DFT results

Calculations on SnSeS<sub>4</sub> (P2/m) (at 2 GPa) with r2SCAN+rVV10 yield a distance from tin to the furthest atom in its first coordination sphere of 2.552 Å and a (V − V<sub>0</sub>)/V<sub>0</sub> of -5.535 %.
Calculations on Rb2GaScO4 (P2/m) with MACE-MPA-0 (machine-learned potential) yield a formation enthalpy of -2.21 eV/atom.
With PBEsol, we obtain for CaTiNiAs<sub>2</sub> (I-4m2) a bulk modulus B<sub>0</sub> of 74 GPa.
Calculations on Bi2Cd2KNa (No. 99) with HSE06 yield a lowest optical phonon frequency at Γ (imaginary shown as negative) of 27.79 cm⁻¹.